DFT-HSE06 gives NaScTi2O6 (sodium scandium titanium oxide) (Pmn21) a static dielectric constant of 140.
r²SCAN+rVV10 gives LiBe2F5 (lithium beryllium fluoride) (C2/c) a static dielectric constant of 4.
r²SCAN+rVV10 gives Rb2ZnTe3 (rubidium zinc telluride) (C2/m) a static dielectric constant of 9.
DFT-r2SCAN predicts that K2HfF6 (potassium hafnium fluoride) (C2/c) has a static dielectric constant of 8.
r²SCAN+rVV10 gives CdGa2Te4 (I-42m) a static dielectric constant of 12.
DFT-r2SCAN predicts that NiSi3P4 (I-42m) has a static dielectric constant of 19.
DFT-r2SCAN gives Na3BO3 (P21/c) a static dielectric constant of 6.
DFT-HSE06 predicts that SrHgO2 (strontium mercury oxide) (R-3m) has a static dielectric constant of 7.
r²SCAN+rVV10 predicts that Bi(BF4)F2 (P21) has a static dielectric constant of 14.
DFT-r2SCAN predicts that LiBi3O4Br2 (Amm2) has a static dielectric constant of 24.
r²SCAN+rVV10 gives BeB2Te4 (I-4) a static dielectric constant of 10.
DFT-r2SCAN predicts that Cs3Pb2F7 (C2/c) has a static dielectric constant of 12.
DFT-r2SCAN gives Al15AsO24 (R3) a static dielectric constant of 15.
DFT-r2SCAN gives cubic BaSnO3 (Pm-3m) a static dielectric constant of 18. In experiments on it, the static permittivity is 18 (298 K, at 2.5 MHz).
DFT-HSE06 gives zinc-blende BP (F-43m) a static dielectric constant of 8. As measured, it has a static permittivity of 11 (zincblende, 300 K).
DFT-r2SCAN predicts that OsSiS (Pmn21) has a static dielectric constant of 25.
DFT-r2SCAN gives Cs2LiGaF6 (cesium lithium gallium fluoride) (R3m) a static dielectric constant of 8.
DFT-r2SCAN gives Na2SiN2 (Ibam) a static dielectric constant of 24.
DFT-HSE06 gives Pb2Ta2O7 (lead tantalum oxide) (Cmc21) a static dielectric constant of 67.
r²SCAN+rVV10 predicts that NaTlO (sodium thallium oxide) (R-3m) has a static dielectric constant of 16.
r²SCAN+rVV10 predicts that BeThO3 (beryllium thorium oxide) (P21) has a static dielectric constant of 18.
DFT-r2SCAN gives LiSbS2 (C2/c) a static dielectric constant of 76.
DFT-r2SCAN predicts that SrBe2N2 (I4/mcm) has a static dielectric constant of 12.
r²SCAN+rVV10 gives Na3PaTe4 (sodium protactinium telluride) (Cmmm) a static dielectric constant of 13.
DFT-HSE06 predicts that CsClF4 (C2/m) has a static dielectric constant of 10.
r²SCAN+rVV10 gives Ti2O3(CNO)2 (Cm) a static dielectric constant of 22.
DFT-r2SCAN predicts that Suzuki-type Li6MgBr8 (Fm-3m) has a static dielectric constant of 12.
DFT-r2SCAN gives CsKSc2O4 (cesium potassium scandium oxide) (Pm) a static dielectric constant of 19.
DFT-r2SCAN gives cubic CsClO4 (F-43m) a static dielectric constant of 5.
r²SCAN+rVV10 predicts that KYS2 (R-3m) has a static dielectric constant of 11.
r²SCAN+rVV10 predicts that TlPbCl3 (R3c) has a static dielectric constant of 18.
PBE+U gives rhombohedral BiFeO3 a static dielectric constant of 45. When it is measured, the static permittivity is 40 (300 K, at 9.4 GHz).